| formula | case | method | result |
|---|---|---|---|
| pre-reaction complex for the gas-phase abstraction reaction Pt(CH3)2(CO)2 + H → Pt(CH2)(CH3)(CO)2 + H2 | spin-1/2 state | ωB97X-D3(BJ) | ΔS with respect to the free reactants at 298 K and 1 bar -50.4 J/(mol K); Hirshfeld partial charge summed over the first reactant's atoms -0.01 e; N_α − N_β on the first reactant fragment 0.01 |
| intermediate along the protonolysis pathway RhF6(g) + HI(g) → RhF5I(g) + HF(g) | quartet, whose only reacting bonds are the old Rh-F and the new H-F | ωB97X-D3(BJ) | ΔS with respect to the free reactants at 298 K and 1 bar -98.4 J/(mol K); fluorine–iodine interatomic distance (shorter additional reactant–reactant bond) 2.42 Å; F–I Mayer bond order (shorter extra bond linking the reactants) 0.30; length of the longer additional bond between the reactants (F-I) 2.46 Å; MBO(F–I) for the longer additional inter-reactant bond 0.27; Hirshfeld partial charge summed over the first reactant's atoms -0.66 e |
| reactant complex of the gas-phase oxygen transfer MoCl4 + N2O → MoOCl4 + N2 | on the triplet surface | ωB97X-D3(BJ) | ΔS with respect to the free reactants at 298 K and 1 bar -126.1 J/(mol K); Hirshfeld partial charge summed over the first reactant's atoms -0.12 e; N_α − N_β on the first reactant fragment 1.99 |
| reactant complex of the gas-phase protolysis MoOCl4 + CH3CH(CH3)OH → MoO(CH3CH(CH3)O)Cl3 + HCl | S = 0 | ωB97X-D3(BJ) | ΔS with respect to the free reactants at 298 K and 1 bar -161.7 J/(mol K); Hirshfeld partial charge summed over the first reactant's atoms -0.15 e |
| pre-reaction adduct for gas-phase formation of SiF(CH3)3 and Si(OCH3)(OSiH3)3 from Si(CH3)3(OCH3) and SiF(OSiH3)3 | singlet; second reactant: a molecular model of a fluoride; surface modeled: silica | ωB97X-D3(BJ) | ΔS with respect to the free reactants at 298 K and 1 bar -192.0 J/(mol K); Hirshfeld partial charge summed over the first reactant's atoms 0.07 e |
| an intermediate of the gas-phase ligand exchange TaI5 + AlCl3 → TaClI4 + AlCl2I | singlet, with both the old and the new bonds | ωB97X-D3(BJ) | ΔS with respect to the free reactants at 298 K and 1 bar -169.0 J/(mol K); Hirshfeld partial charge summed over the first reactant's atoms 0.18 e |
| the reactant complex of the gas-phase protolysis In(CH3)3 + N2H4 → In(NH2NH)(CH3)2 + CH4 | singlet | ωB97X-D3(BJ) | ΔS with respect to the free reactants at 298 K and 1 bar -154.3 J/(mol K); Hirshfeld partial charge summed over the first reactant's atoms -0.22 e |
| intermediate of the gas-phase ligand exchange Ir(acac)(CO)2 + SiCl4 → IrCl(CO)2 + SiCl3OC(CH3)(CHC(CH3)(O)) | singlet, with both the old and the new bonds; acac: acetylacetonate | ωB97X-D3(BJ) | ΔS with respect to the free reactants at 298 K and 1 bar -181.5 J/(mol K); Hirshfeld partial charge summed over the first reactant's atoms 0.35 e |
| reactant complex of the gas-phase ligand exchange Ti(N(CH3)2)2Cl2 + AlH3 → TiH(N(CH3)2)Cl2 + AlH2(N(CH3)2) | S = 0 | ωB97X-D3(BJ) | ΔS with respect to the free reactants at 298 K and 1 bar -163.4 J/(mol K); length of the extra titanium-aluminum bond connecting the two reaction partners 2.95 Å; order of the additional titanium-aluminum bond between the two reacting species from Mayer analysis 0.20; length of the extra chlorine-aluminum bond connecting the two reaction partners 2.24 Å; order of the additional chlorine-aluminum bond between the two reacting species from Mayer analysis 0.69; Hirshfeld partial charge summed over the first reactant's atoms 0.11 e |
| an intermediate of the gas-phase ligand exchange MoF6 + AlI3 → MoF5I + AlFI2 | singlet, with both the old and the new bonds | ωB97X-D3(BJ) | ΔS with respect to the free reactants at 298 K and 1 bar -163.7 J/(mol K); Hirshfeld partial charge summed over the first reactant's atoms -0.05 e |
| the reactant complex of the gas-phase oxidative addition Ir(acac)(CO) + HI → IrH(acac)I(CO) | singlet; acac: acetylacetonate | ωB97X-D3(BJ) | ΔS with respect to the free reactants at 298 K and 1 bar -137.0 J/(mol K); Hirshfeld partial charge summed over the first reactant's atoms -0.25 e |
| the reactant complex of the gas-phase reaction Hf(CH3)2Cp2 + Si(O)(OSiH3)2 → Hf(OSi(CH3)(OSiH3)2)(CH3)Cp2 | singlet; second reactant: a molecular model of a silanone, which is an Si=O; surface modeled: silica | ωB97X-D3(BJ) | ΔS with respect to the free reactants at 298 K and 1 bar -201.9 J/(mol K); Hirshfeld partial charge summed over the first reactant's atoms 0.53 e |
| exit-channel complex of the gas-phase IrCl3 + Si2H6 → Ir(SiH3)Cl2 + SiH3Cl silylation | on the triplet surface | ωB97X-D3(BJ) | ΔS with respect to the free reactants at 298 K and 1 bar -149.1 J/(mol K); length of the extra iridium-silicon bond connecting the two reaction partners 2.63 Å; order of the additional iridium-silicon bond between the two reacting species from Mayer analysis 0.27; length of the extra iridium-hydrogen bond connecting the two reaction partners 1.83 Å; order of the additional iridium-hydrogen bond between the two reacting species from Mayer analysis 0.25; Hirshfeld partial charge summed over the first reactant's atoms -0.24 e |
| the product complex of the gas-phase silylation Co(CH2CHCH2)(CO)3 + SiH2Cl2 → Co(SiHCl2)(CO)3 + CH3CHCH2 | singlet | ωB97X-D3(BJ) | ΔS with respect to the free reactants at 298 K and 1 bar -172.4 J/(mol K); length of the extra carbon-silicon bond connecting the two reaction partners 2.67 Å; order of the additional carbon-silicon bond between the two reacting species from Mayer analysis 0.12; Hirshfeld partial charge summed over the first reactant's atoms 0.05 e |
| product complex (PC) for the ligand exchange MoO2Cl2(g) + Zn(C2H5)2(g) → MoO2(C2H5)Cl(g) + Zn(C2H5)Cl(g) | S = 0 | ωB97X-D3(BJ) | ΔS with respect to the free reactants at 298 K and 1 bar -172.7 J/(mol K); length of the extra oxygen-zinc bond connecting the two reaction partners 2.11 Å; order of the additional oxygen-zinc bond between the two reacting species from Mayer analysis 0.28; Hirshfeld partial charge summed over the first reactant's atoms -0.25 e |
| the reactant complex of the gas-phase ligand exchange WH2Cp2 + AlCl3 → WHCp2Cl + AlHCl2 | singlet | ωB97X-D3(BJ) | ΔS with respect to the free reactants at 298 K and 1 bar -183.3 J/(mol K); length of the extra tungsten-aluminum bond connecting the two reaction partners 2.71 Å; order of the additional tungsten-aluminum bond between the two reacting species from Mayer analysis 0.51; Hirshfeld partial charge summed over the first reactant's atoms 0.53 e |